Computed values

With r²SCAN, we obtain for InGaZnO4 in the R3m structure with 11.1% Ti occupancy of the Zn positions (dopant density 1.4×10²¹ cm⁻³) (Ga and Zn on separate crystal planes, periodically arranged neutral dopants, cell fixed to the undoped r2SCAN one, spin-orbit interaction omitted) (remark: not checked against measurements; dopant states pin the Fermi level, so the carrier count is an estimate) a dopant scattering potential for electrons (rms matrix element times cell volume, between states 0.73 Å⁻¹ apart and 1.51 eV from the band edge) of 16 eV Å³.
Calculations on InGaZnO4 in the R3m structure with 25% Sc occupancy of the Zn positions (dopant density 3.1×10²¹ cm⁻³) (Ga and Zn on separate crystal planes, periodically arranged neutral dopants, cell fixed to the undoped r2SCAN one, spin-orbit interaction omitted) with HSE06 on r2SCAN geometries (remark: not checked against measurements) yield a dopant scattering potential for electrons (rms matrix element times cell volume, between states 1.12 Å⁻¹ apart and 2.69 eV from the band edge) of 15 eV Å³.
With LAK on r2SCAN geometries, we obtain for SnO2 (P42/mnm) doped on the Sn site at an atomic ratio Sb/(Sb+Sn) of 6.25% (1.7×10²¹ cm⁻³) (neutral dopants arranged periodically, fixed undoped r2SCAN cell, without spin-orbit interaction) (remark: not checked against measurements) a dopant scattering potential for electrons (rms matrix element times cell volume, between states 0.82 Å⁻¹ apart and 1.90 eV from the band edge) of 98 eV Å³.
With LAK on r2SCAN geometries, we obtain for β-Ga2O3:B (C2/m) with [B] = 1.6×10²¹ cm⁻³ (4.17% of the Ga sites) (uncharged dopants in a regular array, each next to 4 oxygen atoms, r2SCAN lattice as before doping, mirror-only site symmetry, SOC ignored) (remark: not checked against measurements; another form is close in energy, and other methods may prefer it) a dopant scattering potential for electrons (rms matrix element times cell volume, between states 0.67 Å⁻¹ apart and 1.21 eV from the band edge) of 64 eV Å³.
Calculations on Al-doped InGaZnO4 (R3m, 6.25% of In sites, 7.7×10²⁰ cm⁻³) (Ga and Zn on separate crystal planes, periodically arranged neutral dopants, cell fixed to the undoped r2SCAN one, spin-orbit interaction omitted) with r²SCAN (remark: not checked against measurements) yield a dopant scattering potential for electrons (rms matrix element times cell volume, between states 0.60 Å⁻¹ apart and 1.09 eV from the band edge) of 47 eV Å³.
Calculations on SnO2 (P42/mnm) doped on the O site at an atomic ratio Se/(Se+O) of 2.08% (1.1×10²¹ cm⁻³) (periodic array of neutral dopants, at the undoped r2SCAN lattice, site symmetry m, no spin-orbit coupling) with LAK on r2SCAN geometries (remark: not checked against measurements; another form is close in energy, and other methods may prefer it) yield a dopant scattering potential for electrons (rms matrix element times cell volume, between states 0.65 Å⁻¹ apart and 1.50 eV from the band edge) of 38 eV Å³.
With TASK on r2SCAN geometries, we obtain for C-substituted SiGe (F-43m, 0.926% C occupancy on the Ge site, 2.2×10²⁰ cm⁻³) (chemically ordered alloy, periodic neutral impurities, r2SCAN lattice of the undoped host, spin-orbit coupling neglected) (remark: not checked against measurements) a dopant scattering potential for electrons (rms matrix element times cell volume, between states 0.38 Å⁻¹ apart and 0.00 eV from the band edge) of 110 eV Å³.
With HSE06 on r2SCAN geometries, we obtain for SnO2 (P42/mnm) doped on the Sn site at an atomic ratio P/(P+Sn) of 4.17% (1.1×10²¹ cm⁻³) (neutral dopants arranged periodically, fixed undoped r2SCAN cell, without spin-orbit interaction) (remark: not checked against measurements) a dopant scattering potential for electrons (rms matrix element times cell volume, between states 0.65 Å⁻¹ apart and 1.50 eV from the band edge) of 4 eV Å³.
Calculations on H-doped InGaZnO4 (R3m, 1.56% of O sites, 7.7×10²⁰ cm⁻³) (crystal with Ga and Zn in separate layers, periodic array of neutral dopants, site beside 1 Ga and 3 Zn, at the undoped r2SCAN lattice, no spin-orbit coupling) with LAK on r2SCAN geometries (remark: not checked against measurements) yield a dopant scattering potential for electrons (rms matrix element times cell volume, between states 0.60 Å⁻¹ apart and 1.09 eV from the band edge) of 110 eV Å³.
With r²SCAN, we obtain for SiGe (F-43m) with Pb on 3.12% of the Si sites (7.3×10²⁰ cm⁻³) (ordered alloy, periodic array of neutral dopants, at the undoped r2SCAN lattice, no spin-orbit coupling) (remark: not checked against measurements) a dopant scattering potential for electrons (rms matrix element times cell volume, between states 0.57 Å⁻¹ apart and 0.04 eV from the band edge) of 43 eV Å³.
Calculations on monoclinic β-Ga2O3 (C2/m) with 1.67% of the O atoms replaced by Cl (9.5×10²⁰ cm⁻³) (periodic array of neutral dopants, site beside 3 Ga (1 of them tetrahedral), at the undoped r2SCAN lattice, no spin-orbit coupling) with TASK on r2SCAN geometries (remark: not checked against measurements) yield a dopant scattering potential for electrons (rms matrix element times cell volume, between states 0.67 Å⁻¹ apart and 1.19 eV from the band edge) of 40 eV Å³.
Calculations on P-4m2 Si3Ge with 2.5×10²⁰ Sn atoms/cm³ occupying 2.08% of the Ge positions (chemically ordered alloy, periodic neutral impurities, r2SCAN lattice of the undoped host, spin-orbit coupling neglected) with TASK on r2SCAN geometries (remark: not checked against measurements) yield a dopant scattering potential for electrons (rms matrix element times cell volume, between states 0.38 Å⁻¹ apart and 0.18 eV from the band edge) of 20 eV Å³.
Calculations on GaN (P63mc) with Te on 2.78% of the N sites (1.2×10²¹ cm⁻³) (periodic array of neutral dopants, at the undoped r2SCAN lattice, no spin-orbit coupling) with TASK on r2SCAN geometries (remark: not checked against measurements) yield a dopant scattering potential for electrons (rms matrix element times cell volume, between states 0.61 Å⁻¹ apart and 1.21 eV from the band edge) of 120 eV Å³.
Calculations on P63mc 4H-SiC with 0.781% substitution of C by As (3.8×10²⁰ cm⁻³) (neutral impurity under periodic boundary conditions, hexagonal-layer site surrounded by 4 Si, site-symmetry group 3m, cell held at the undoped r2SCAN lattice, without spin-orbit coupling) with r²SCAN (remark: not checked against measurements; another form is close in energy, and other methods may prefer it) yield a dopant scattering potential for electrons (rms matrix element times cell volume, between states 1.18 Å⁻¹ apart and 0.00 eV from the band edge) of 130 eV Å³.
Calculations on Te-substituted InP (F-43m, 1.56% Te occupancy on the P site, 3.1×10²⁰ cm⁻³) (periodically repeated neutral impurity, at the pure host's r2SCAN+rVV10 lattice constants, SOC not included) with TASK on r2SCAN geometries (remark: not checked against measurements) yield a dopant scattering potential for electrons (rms matrix element times cell volume, between states 0.93 Å⁻¹ apart and 0.88 eV from the band edge) of 46 eV Å³.
With TASK on r2SCAN geometries, we obtain for heavily zirconium-doped SnO2 (P42/mnm) with 2.08% tin-site substitution (5.7×10²⁰ cm⁻³) (neutral dopants arranged periodically, fixed undoped r2SCAN cell, without spin-orbit interaction) (remark: not checked against measurements) a dopant scattering potential for electrons (rms matrix element times cell volume, between states 0.57 Å⁻¹ apart and 1.07 eV from the band edge) of 66 eV Å³.
Calculations on heavily antimony-doped SnO2 (P42/mnm) with 2.08% tin-site substitution (5.7×10²⁰ cm⁻³) (neutral dopants arranged periodically, fixed undoped r2SCAN cell, without spin-orbit interaction) with LAK on r2SCAN geometries (remark: not checked against measurements) yield a dopant scattering potential for electrons (rms matrix element times cell volume, between states 0.57 Å⁻¹ apart and 1.07 eV from the band edge) of 120 eV Å³.
Calculations on Tl-doped InGaZnO4 (R3m, 6.25% of In sites, 7.7×10²⁰ cm⁻³) (Ga and Zn on separate crystal planes, periodically arranged neutral dopants, cell fixed to the undoped r2SCAN one, spin-orbit interaction omitted) with r²SCAN (remark: not checked against measurements) yield a dopant scattering potential for electrons (rms matrix element times cell volume, between states 0.60 Å⁻¹ apart and 1.09 eV from the band edge) of 130 eV Å³.
With HSE06 on r2SCAN geometries, we obtain for Sn-substituted GaAs (F-43m, 3.12% Sn occupancy on the Ga site, 6.9×10²⁰ cm⁻³) (neutral dopants arranged periodically, fixed undoped r2SCAN cell, without spin-orbit interaction) (remark: not checked against measurements) a dopant scattering potential for electrons (rms matrix element times cell volume, between states 0.96 Å⁻¹ apart and 0.42 eV from the band edge) of 54 eV Å³.
Calculations on 3C-SiC (F-43m) with Sb on 3.7% of the C sites (1.8×10²¹ cm⁻³) (periodic array of neutral dopants, at the undoped r2SCAN lattice, no spin-orbit coupling) with LAK on r2SCAN geometries (remark: not checked against measurements) yield a dopant scattering potential for electrons (rms matrix element times cell volume, between states 0.96 Å⁻¹ apart and 0.89 eV from the band edge) of 130 eV Å³.
With r²SCAN, we obtain for Tl-doped InAs (F-43m, 6.25% of In sites substituted, 1.1×10²¹ cm⁻³) (periodically repeated neutral impurity, at the pure host's r2SCAN+rVV10 lattice constants, SOC not included) (remark: not checked against measurements) a dopant scattering potential for electrons (rms matrix element times cell volume, between states 1.03 Å⁻¹ apart and 1.19 eV from the band edge) of 61 eV Å³.
Calculations on Si-doped GaAs (F-43m, 6.25% of Ga sites substituted, 1.4×10²¹ cm⁻³) (neutral dopants arranged periodically, fixed undoped r2SCAN cell, without spin-orbit interaction) with LAK on r2SCAN geometries (remark: not checked against measurements) yield a dopant scattering potential for electrons (rms matrix element times cell volume, between states 1.11 Å⁻¹ apart and 0.41 eV from the band edge) of 32 eV Å³.
Calculations on SiGe (F-43m) with Bi on 0.926% of the Si sites (2.2×10²⁰ cm⁻³) (ordered alloy, periodic array of neutral dopants, at the undoped r2SCAN lattice, no spin-orbit coupling) with r²SCAN (remark: not checked against measurements) yield a dopant scattering potential for electrons (rms matrix element times cell volume, between states 0.38 Å⁻¹ apart and 0.00 eV from the band edge) of 57 eV Å³.
Calculations on 4H-SiC (space group P6₃mc) in which As replaces 2.78% of the Si atoms (1.3×10²¹ cm⁻³) (neutral dopant in a periodic supercell, quasi-cubic site with 4 C neighbors, undoped r2SCAN lattice parameters, 3m site symmetry, without SOC) with HSE06 on r2SCAN geometries (remark: not checked against measurements; another form is close in energy, and other methods may prefer it) yield a dopant scattering potential for electrons (rms matrix element times cell volume, between states 0.79 Å⁻¹ apart and 0.40 eV from the band edge) of 21 eV Å³.
Calculations on Fd-3m Ge with [Te_Ge] = 1.4×10²¹ cm⁻³ (3.12% of lattice sites) (periodic neutral impurities, r2SCAN lattice of the undoped host, spin-orbit coupling neglected, conduction band minimum taken at the L point) with HSE06 on r2SCAN geometries (remark: not checked against measurements) yield a dopant scattering potential for electrons (rms matrix element times cell volume, between states 1.11 Å⁻¹ apart and 0.03 eV from the band edge) of 81 eV Å³.
Calculations on Se-substituted GaAs (F-43m, 1.56% Se occupancy on the As site, 3.4×10²⁰ cm⁻³) (neutral dopants arranged periodically, fixed undoped r2SCAN cell, without spin-orbit interaction) with r²SCAN (remark: not checked against measurements) yield a dopant scattering potential for electrons (rms matrix element times cell volume, between states 0.96 Å⁻¹ apart and 0.43 eV from the band edge) of 100 eV Å³.
Calculations on P63mc 4H-SiC with 0.781% substitution of Si by P (3.8×10²⁰ cm⁻³) (neutral dopant in a periodic supercell, quasi-cubic site with 4 C neighbors, undoped r2SCAN lattice parameters, 3m site symmetry, without SOC) with TASK on r2SCAN geometries (remark: not checked against measurements; another form is close in energy, and other methods may prefer it) yield a dopant scattering potential for electrons (rms matrix element times cell volume, between states 1.18 Å⁻¹ apart and 0.00 eV from the band edge) of 22 eV Å³.
With LAK on r2SCAN geometries, we obtain for Mg-doped ZnO (P63mc, 6.25% of Zn sites substituted, 2.6×10²¹ cm⁻³) (neutral dopants arranged periodically, fixed undoped r2SCAN cell, without spin-orbit interaction) (remark: not checked against measurements) a dopant scattering potential for electrons (rms matrix element times cell volume, between states 0.60 Å⁻¹ apart and 1.05 eV from the band edge) of 24 eV Å³.
With TASK on r2SCAN geometries, we obtain for tin-doped Si3Ge (P-4m2) with [Sn_Ge] = 1.5×10²¹ cm⁻³ (12.5% of that sublattice) (chemically ordered alloy, periodic neutral impurities, r2SCAN lattice of the undoped host, spin-orbit coupling neglected) (remark: not checked against measurements) a dopant scattering potential for electrons (rms matrix element times cell volume, between states 1.14 Å⁻¹ apart and 0.20 eV from the band edge) of 10 eV Å³.
With HSE06 on r2SCAN geometries, we obtain for Si (Fd-3m) with As on 3.12% of the Si sites (1.5×10²¹ cm⁻³) (periodic array of neutral dopants, at the undoped r2SCAN lattice, no spin-orbit coupling) (remark: not checked against measurements) a dopant scattering potential for electrons (rms matrix element times cell volume, between states 1.15 Å⁻¹ apart and 0.13 eV from the band edge) of 38 eV Å³.
Calculations on In2O3 (cubic, Ia-3) with a substitutional Zr content of 9.5×10²⁰/cm³ (3.12% of In lattice sites) (neutral dopant in a periodic supercell, site coordinated by 6 O, undoped r2SCAN lattice parameters, site symmetry 2, without SOC) with LAK on r2SCAN geometries (remark: not checked against measurements; another form is close in energy, and other methods may prefer it) yield a dopant scattering potential for electrons (rms matrix element times cell volume, between states 0.62 Å⁻¹ apart and 1.21 eV from the band edge) of 40 eV Å³.
Calculations on SnO2 (P42/mnm) doped on the Sn site at an atomic ratio P/(P+Sn) of 6.25% (1.7×10²¹ cm⁻³) (neutral dopants arranged periodically, fixed undoped r2SCAN cell, without spin-orbit interaction) with LAK on r2SCAN geometries (remark: not checked against measurements) yield a dopant scattering potential for electrons (rms matrix element times cell volume, between states 0.82 Å⁻¹ apart and 1.90 eV from the band edge) of 14 eV Å³.